{"formula": "Sc2TaNbGe2", "sg": "P-4m2", "case": "(001) surface, 22.1 Å film", "xc": "LDA", "D(E) averaged from about 0.2 eV below to about 0.2 eV above EF [states/eV per atom]": 0.914}
{"formula": "Ir4Rh4Ni", "sg": "I4/mmm", "case": "(100) surface, thickness t = 8.0 Å", "xc": "r²SCAN+rVV10", "D(E) averaged from about 0.2 eV below to about 0.2 eV above EF [states/eV per atom]": 1.405}
{"formula": "Ni2CuIn", "sg": "I4/mmm", "case": "(100) surface, thickness t = 5.8 Å", "xc": "r2SCAN", "D(E) averaged from about 0.2 eV below to about 0.2 eV above EF [states/eV per atom]": 0.507}
{"formula": "HfCu4Zn4", "sg": "I4/mmm", "case": "(110) surface, thickness t = 11.9 Å", "xc": "LDA", "D(E) averaged from about 0.2 eV below to about 0.2 eV above EF [states/eV per atom]": 0.447}
{"formula": "MgLaPd", "sg": "P-62m", "case": "(10-10) surface, thickness t = 13.2 Å", "xc": "HSE06", "D(E) averaged from about 0.2 eV below to about 0.2 eV above EF [states/eV per atom]": 0.679}
{"formula": "Hf5C4N", "sg": "Immm", "case": "(010) surface, thickness t = 6.9 Å", "xc": "r²SCAN+SOC", "D(E) averaged from about 0.2 eV below to about 0.2 eV above EF [states/eV per atom]": 0.159}
{"formula": "LaCuIn2", "case": "(001) slab, roughly 11 angstroms thick, using the ordered phase's crystallographic axes, outermost indium atoms replaced by gallium", "xc": "r2SCAN", "D(E) averaged from about 0.2 eV below to about 0.2 eV above EF [states/eV per atom]": 0.663}
{"formula": "CaMgGa3", "sg": "I-4m2", "case": "(100) surface, thickness t = 4.2 Å", "xc": "AM05", "D(E) averaged from about 0.2 eV below to about 0.2 eV above EF [states/eV per atom]": 0.363}
{"formula": "TiCu3", "sg": "Pmmn", "case": "(100) surface, thickness t = 8.5 Å", "xc": "PBEsol", "D(E) averaged from about 0.2 eV below to about 0.2 eV above EF [states/eV per atom]": 0.799}
{"formula": "ScPtSn", "case": "(110) slab, around 9 angstroms thick, outermost platinum swapped out for nickel", "xc": "rMS-RPBEl", "D(E) averaged from about 0.2 eV below to about 0.2 eV above EF [states/eV per atom]": 0.554}
{"formula": "Sr2PdAg", "sg": "Fm-3m", "case": "(110) surface, thickness t = 10.6 Å", "xc": "rev-vdW-DF2", "D(E) averaged from about 0.2 eV below to about 0.2 eV above EF [states/eV per atom]": 0.494}
{"formula": "NbFe2In", "sg": "Fm-3m", "case": "(110) surface, thickness t = 8.6 Å", "xc": "r2SCAN", "D(E) averaged from about 0.2 eV below to about 0.2 eV above EF [states/eV per atom]": 0.835, "near-EF spin polarization [%]": -24.62, "largest local spin magnetic moment μ_spin [μB]": 2.807}
{"formula": "V2Mn3Al", "sg": "P4/mmm", "xc": "r2SCAN", "remark": "doubtful", "D(E) averaged from about 0.2 eV below to about 0.2 eV above EF [states/eV per atom]": 0.414, "near-EF spin polarization [%]": 25.85, "largest local spin magnetic moment μ_spin [μB]": 3.115}
{"formula": "IrAu2Zn5", "sg": "I4/mmm", "xc": "LDA", "D(E) averaged from about 0.2 eV below to about 0.2 eV above EF [states/eV per atom]": 0.261}
{"formula": "Cu3Al4", "sg": "R3m", "case": "(11-20) surface, thickness t = 6.8 Å", "xc": "HSE06", "remark": "doubtful", "D(E) averaged from about 0.2 eV below to about 0.2 eV above EF [states/eV per atom]": 0.371}
{"formula": "Mg3Au4Zn", "sg": "P4/mmm", "case": "(110) surface, thickness t = 11.5 Å", "xc": "r2SCAN", "remark": "doubtful", "D(E) averaged from about 0.2 eV below to about 0.2 eV above EF [states/eV per atom]": 0.341}